- Ba2MgSeO6 (No. 225): diffusion Monte Carlo on cohesion (with LDA's fixed nodes) diffusion Monte Carlo cohesive energy 4.66 eV/atom
- Ca4AsCl5 (No. 65): diffusion Monte Carlo on cohesion (with LDA's fixed nodes) diffusion Monte Carlo cohesive energy 4.10 eV/atom
- KZrS2F (No. 62): diffusion Monte Carlo on cohesion (with LDA's fixed nodes) diffusion Monte Carlo cohesive energy 4.89 eV/atom
- Ca3MgTe4 (No. 166): diffusion Monte Carlo on cohesion (with LDA's fixed nodes) diffusion Monte Carlo cohesive energy 3.851 eV/atom
- Ba3Y2O6 (No. 139): diffusion Monte Carlo on cohesion (with LDA's fixed nodes) diffusion Monte Carlo cohesive energy 6.11 eV/atom
- ordered Sb2Te1.5Se1.5 (No. 8): diffusion Monte Carlo on cohesion (with LDA's fixed nodes) diffusion Monte Carlo cohesive energy 2.791 eV/atom
- beta-lithium boronitride: diffusion Monte Carlo on cohesion (with LDA's fixed nodes) diffusion Monte Carlo cohesive energy 4.37 eV/atom
- CaMg2P2 (No. 164): diffusion Monte Carlo on cohesion (with LDA's fixed nodes) diffusion Monte Carlo cohesive energy 3.45 eV/atom
- ZrSe2Cl2 (No. 12): diffusion Monte Carlo on cohesion (with LDA's fixed nodes) diffusion Monte Carlo cohesive energy 4.242 eV/atom
- AsP (R3m): diffusion Monte Carlo on cohesion (with LDA's fixed nodes) diffusion Monte Carlo cohesive energy 3.02 eV/atom
- BeSiP2 (I-42d): diffusion Monte Carlo on cohesion (with LDA's fixed nodes) diffusion Monte Carlo cohesive energy 4.16 eV/atom
- akimotoite (MgSiO3) (R-3): diffusion Monte Carlo on cohesion (with LDA's fixed nodes) diffusion Monte Carlo cohesive energy 5.94 eV/atom
- diarsenic pentaselenide (As2Se5) (No. 43): diffusion Monte Carlo on cohesion (with LDA's fixed nodes) diffusion Monte Carlo cohesive energy 2.64 eV/atom
- Ba(C6H4O2N)(NO3) (P-1): diffusion Monte Carlo on cohesion (with LDA's fixed nodes) diffusion Monte Carlo cohesive energy 5.08 eV/atom
- NaSbSe2 (No. 166): diffusion Monte Carlo on cohesion (with LDA's fixed nodes) diffusion Monte Carlo cohesive energy 2.90 eV/atom
- Mg3SbN (Pm-3m): diffusion Monte Carlo on cohesion (with LDA's fixed nodes) diffusion Monte Carlo cohesive energy 3.11 eV/atom
- CsS3Br2 (P-1): diffusion Monte Carlo on cohesion (with LDA's fixed nodes) diffusion Monte Carlo cohesive energy 2.69 eV/atom
- orthorhombic Sb2Se3 (Pnma): diffusion Monte Carlo on cohesion (with LDA's fixed nodes) diffusion Monte Carlo cohesive energy 2.80 eV/atom; vs measured: cohesive energy = 2.82 eV per atom (heats of formation)
- cotunnite-type CaH2 (Pnma): diffusion Monte Carlo on cohesion (with LDA's fixed nodes) diffusion Monte Carlo cohesive energy 2.86 eV/atom; vs measured: cohesive energy = 2.75 eV per atom
- Na5Ca2Al(PO4)4 (No. 9): diffusion Monte Carlo on cohesion (with LDA's fixed nodes) diffusion Monte Carlo cohesive energy 5.34 eV/atom
- RbLiO (No. 62): diffusion Monte Carlo on cohesion (with LDA's fixed nodes) diffusion Monte Carlo cohesive energy 3.33 eV/atom
- BeSiAsP (I212121): diffusion Monte Carlo on cohesion (with LDA's fixed nodes) diffusion Monte Carlo cohesive energy 3.93 eV/atom
- strontium thioaluminate (SrAl2S4) (No. 66): diffusion Monte Carlo on cohesion (with LDA's fixed nodes) diffusion Monte Carlo cohesive energy 4.63 eV/atom
- Ni2In-type dirubidium sulfide: diffusion Monte Carlo on cohesion (with LDA's fixed nodes) diffusion Monte Carlo cohesive energy 2.68 eV/atom; vs measured: Rb2S (Fm-3m): cohesive energy = 192 kcal/mol (298 K)